First-principles data

With DFT-HSE06, we obtain for β-lithium orthovanadate (carriers: both) an electron mass in HSE06, in the lightest direction of 11.88 mₑ, an electron mass in HSE06, in the heaviest direction of 34.67 mₑ, an assured density-of-states mass of the electrons in HSE06 of 10.06 mₑ, a complexity factor of the electrons in HSE06 of 1.5, an assured complexity factor of the electrons in HSE06 of 1.5 and a least vertical distance from the electrons' band to the next, near its edge, in HSE06 of 0.00 eV. Calculations on MgPdF6 (magnesium palladium fluoride) [R-3] with Boltzmann equation in r2SCAN yield a share of the lattice thermal conductivity that is tunnelling between modes at 300 K by the Boltzmann equation in r2SCAN of 3.05 %, a ratio of the best direction's lattice thermal conductivity to the worst's at 300 K by the Boltzmann equation in r2SCAN of 1.44, a lattice thermal conductivity in its worst direction at 300 K by the Boltzmann equation in r2SCAN of 9.02 W/(m K), a mean width of the phonons, as a share of their frequency, at 300 K by the Boltzmann equation in r2SCAN of 1.82 % and a mean lattice thermal conductivity in r2SCAN at 300 K of 10.33 W/(m K). Calculations on Ag2In2SeS3 [C2] (temperature: 300, mass of: Ag, mass: 63.5) with Boltzmann equation in r2SCAN, with Ag's mass set to 63.5 yield a share of the lattice thermal conductivity that is tunnelling between modes at 300 K by the Boltzmann equation in r2SCAN, with one element's mass changed of 11.28 %, a share of the heat-carrying phonons' scattering that is by four-phonon collisions at 300 K by the Boltzmann equation in r2SCAN, with one element's mass changed of 32.7 %, a free path beyond which half of the heat is carried at 300 K by the Boltzmann equation in r2SCAN, with one element's mass changed of 25.2 nm, a lattice thermal conductivity along a at 300 K by the Boltzmann equation in r2SCAN, with one element's mass changed of 1.07 W/(m K), a lattice thermal conductivity along b at 300 K by the Boltzmann equation in r2SCAN, with one element's mass changed of 0.90 W/(m K) and a lattice thermal conductivity along c at 300 K by the Boltzmann equation in r2SCAN, with one element's mass changed of 1.18 W/(m K). With revTPSS, we obtain for CoIn [P6/mmm] a volume of 16.9 Å³/atom. Calculations on wurtzite-stannite Li2CdGeS4 with r2SCANh (remark: without LO-TO splitting) yield a top optical phonon of 420 cm-1. Calculations on the (0001) surface of Ti3C2 [R-3m] with DFT-r2SCAN yield a work function of 4.72 eV. With DFT-r2SCAN, we obtain for arsenic pentasulfide [R3c] an energy of formation of 0.11 eV/atom. Measurements on As2S5 (amorphous) find a formation enthalpy of -146 kJ/mol, or -0.216 eV/atom (298.15 K). With r2SCAN's bands fitted to HSE06's (with spin-orbit coupling), we obtain for BiRhS (bismuth rhodium sulfide) [P2_13] a band gap of the bands used, in HSE06 with spin-orbit coupling of 0.75 eV.